We ran DFT-HSE06 on cubic Ir₃Sn₇ (Im3̄m) (DFT-r2SCAN optimised crystal structure) (remark: its Fermi surface is small, so slight doping could change this greatly) and found that its specific Sharvin conductance, (001) plane is 0.0219 ×10¹⁵ S/m², its specific Sharvin conductance, (110) plane is 0.0214 ×10¹⁵ S/m² and its specific Sharvin conductance, (111) plane is 0.0214 ×10¹⁵ S/m².

When orthorhombic Y₂CuGe₆ (Amm2) (structure optimized with r2SCAN, axes chosen so that c > a > b) is calculated with r2SCAN + spin-orbit coupling, the specific Sharvin conductance, (111) plane is 0.314 ×10¹⁵ S/m².